First-principles data

| Crystal | System | Functional | Remark | Result |
|---|---|---|---|---|
| the aqueous cleavage of the Ga-P bond of Ga(OH)2(H2O)-PH2 (a cluster model of GaP) by H3PO4 | 6 further explicit waters, etchant at 1 mol/L, a path on which the metal first binds the new group | ωB97M-V/C-PCM//B3LYP-D4 | this method missed its lab check; the change with temperature is unreliable; the metal has fewer neighbors than in many solids, so may react far more easily than its film; the metal may hold too few waters; ωB97M-V's barriers on metals are below measured ones | log10 k (Eyring, per bond, k in s⁻¹, 80 °C, 1 M etchant) 1.7; log10 k (Eyring, per bond, k in s⁻¹, 160 °C, 1 M etchant) 3.7 |
| HF-mediated aqueous cleavage of the Hf-O bond, doped/mixed HfO<sub>2</sub> cluster model Hf(OH)<sub>3</sub>-OZr(OH)<sub>3</sub> | pathway with the entering group first bound to the metal, at 1 M etchant with 3 more explicit waters | r²SCAN-D4/SMD//B3LYP-D4 | this method missed its lab check; the change with temperature is unreliable; the metal has fewer neighbors than in many solids, so may react far more easily than its film; the metal may hold too few waters; ωB97M-V's barriers on metals are below measured ones; forms with a further bridge, which can be much lower, were left out | log10 k (Eyring, per bond, k in s⁻¹, 80 °C, 1 M etchant) 6.0 |
| acidic Zr–O hydrolysis (cluster: Zr(OH)<sub>3</sub>-OZr(OH)<sub>3</sub>, model for: ZrO<sub>2</sub>, etchant: aq. H<sub>3</sub>O⁺) | 4 additional explicit water molecules, 1 M etchant, hydrolysis | r²SCAN-D4/SMD//B3LYP-D4 | this method missed its lab check; the change with temperature is unreliable; the metal has fewer neighbors than in many solids, so may react far more easily than its film; the metal may hold too few waters; ωB97M-V's barriers on metals are below measured ones; forms with a further bridge, which can be much lower, were left out | log10 k (Eyring, per bond, k in s⁻¹, 80 °C, 1 M etchant) 5.7; log10 k (Eyring, per bond, k in s⁻¹, 160 °C, 1 M etchant) 6.9 |
| Ge-Ge bond-breaking attack of OH⁻(aq) on the GeH<sub>2</sub>(GeH<sub>3</sub>)-GeH<sub>3</sub> cluster model of germanium | no further explicit waters, etchant at 1 mol/L, associative path | DLPNO-CCSD(T)/CBS//B3LYP-D4 plus ωB97M-V/SMD solvation | this method missed its lab check; the change with temperature is unreliable; with so few waters the barrier may be far off; ωB97M-V's barriers for Ge and SiGe are far above those from measured etch rates | log10 k (Eyring, per bond, k in s⁻¹, 80 °C, 1 M etchant) 0.1 |
| the aqueous cleavage of the Sc-N bond of ScF2(H2O)-NHSc(OH)2(H2O) (a cluster model of ScN) by water | 3 further explicit waters, in pure water, hydrolysis | ωB97M-V/C-PCM//B3LYP-D4 | this method missed its lab check; the change with temperature is unreliable; the metal has fewer neighbors than in many solids, so may react far more easily than its film; the metal may hold too few waters; ωB97M-V's barriers on metals are below measured ones; forms with a further bridge, which can be much lower, were left out | log10 of the per-bond transition state theory rate in s⁻¹ at 80 °C in pure H2O 6.8; log10 of the per-bond transition state theory rate in s⁻¹ at 160 °C in pure H2O 8.1 |
| reaction Si(SiH<sub>3</sub>)(OH)<sub>2</sub>-SiH<sub>3</sub> + F⁻ (Si-Si cleavage, aqueous, Si cluster model) | with 1 more explicit water and 1 M etchant, adduct-forming associative path | r²SCAN-D4/SMD//B3LYP-D4 | this method missed its lab check; the change with temperature is unreliable; with so few waters the barrier may be far off | log10 k (Eyring, per bond, k in s⁻¹, 80 °C, 1 M etchant) 9.2 |
| the aqueous cleavage of the Si-Si bond of Si(OH)3-SiH2PH2 (a cluster model of phosphorus-doped silicon) by HF | 3 further explicit waters, etchant at 1 mol/L, associative path | DLPNO-CCSD(T)/CBS//B3LYP-D4 plus ωB97M-V/SMD solvation | this method missed its lab check; the change with temperature is unreliable | log10 k (Eyring, per bond, k in s⁻¹, 80 °C, 1 M etchant) -1.5 |
| aqueous reaction Si(OH)<sub>3</sub>-CH<sub>3</sub> + H2O (Si–C cleavage, low-k organosilicate cluster model) | 1 additional explicit water molecule(s), neat water, direct mechanism without adduct | DLPNO-CCSD(T)/CBS//B3LYP-D4 plus ωB97M-V/SMD solvation | this method missed its lab check; the change with temperature is unreliable | log10 of the per-bond transition state theory rate in s⁻¹ at 80 °C in pure H2O -20.2; log10 of the per-bond transition state theory rate in s⁻¹ at 160 °C in pure H2O -15.4 |